Calculated properties

1. Fe2PtCo2NiGa2 in P-4m2: PBEsol density 10.83 g/cm³, mean distance to the nearest neighbour 2.501 Å, lattice constant a 3.759 Å, lattice constant c 6.759 Å, mean distance from the Pt site to its 12 nearest neighbours 2.607 Å
2. TaNbS4 in Cm: r2SCAN+D3(BJ) volume 19.4 Å³ per atom
3. V2Fe in P-3m1: PBEsol+SOC theoretical band gap 0.00 eV
4. Ga6PAs5 in Cm: r2SCAN volume 22.3 Å³ per atom
5. NbRu5RhAl5 in I-4m2: HSEsol+SOC density of states within about 0.4 eV of the Fermi level 0.318 states/eV per atom
6. BaLuP2O8 in P-3m1, +1% biaxial strain in the (0001) plane: PBEsol volume 15.7 Å³ per atom
7. NbMoSe4 in P-3m1, -2% uniaxial strain along [11-20]: r2SCAN+D3(BJ) density of states within about 0.4 eV of the Fermi level 0.381 states/eV per atom, energy relative to the unstrained cell 4.465 meV/atom, uniaxial stress, positive in tension -3.243 GPa
8. W3VSe8 in P-6m2: r2SCAN+rVV10 largest spin moment on one atom 1.110 μB
9. Sr3Y2MoO9 in P-3m1, on the lattice of Ba3Y2MoO9: PBEsol (remark: doubtful: two programs disagree under PBEsol) hole mass (harmonic mean over directions) 1.364 m_e
10. TaNb2MoC4 in Cm: PET-OMat-S (machine-learned potential) lowest optical phonon at the zone centre (negative if imaginary) 58.25 cm⁻¹
11. Ti4FeRh in P4/mmm, -1.5% uniaxial strain along [110]: r2SCAN mean transverse strain 0.504 %
12. Cu2CdGeTe4 in I-42m, +1.2% biaxial strain in the (001) plane: PET-OMAD-S (machine-learned potential) energy relative to the unstrained cell 1.353 meV/atom, mean in-plane stress, positive in tension 0.644 GPa
13. Sc3UCo6Ge2 in P3m1, +3% biaxial strain in the (0001) plane: r2SCAN+SOC volume 14.4 Å³ per atom
14. VCuCd2 in P4/mmm: LDA (remark: not the ground state; doubtful: it includes the strain energy of another functional's geometry) formation energy 0.33 eV per atom
15. Bi2InSbTe6 in Pm: rVV10 volume 34.7 Å³ per atom
16. Fe3Pt2PdNi2 in Pmmm: PBEsol volume 12.6 Å³ per atom
17. D0a Cu3Ti: r2SCAN density 7.858 g/cm³, mean distance to the nearest neighbour 2.517 Å, lattice constant a 4.270 Å, lattice constant b 5.385 Å, lattice constant c 4.383 Å, mean distance from the Ti site to its 12 nearest neighbours 2.620 Å
18. KAgCrO4 in I-4: vdW-DF2 theoretical smallest direct gap 1.688 eV
19. Cd2Zn2STe3 in R3m: r2SCAN volume 29.4 Å³ per atom
20. Ni7GeSi6 in P4/mmm: PBEsol density of states within about 0.4 eV of the Fermi level 0.344 states/eV per atom
21. ZnZrN2 in I41/amd: PBEsol formation energy -0.98 eV per atom
22. Cd4ZnS5 in I-4m2, -2.4% biaxial strain in the (001) plane, other dimensions held: HSE06 (remark: doubtful) extinction coefficient at 589 nm 0.000
23. Ba2BiPO6 in Fm-3m: HSE06 volume 13.4 Å³ per atom
24. NiGe2 (nickel digermanide) in Cmce, +2% biaxial strain in the (010) plane: SCAN density of states within about 0.4 eV of the Fermi level 0.369 states/eV per atom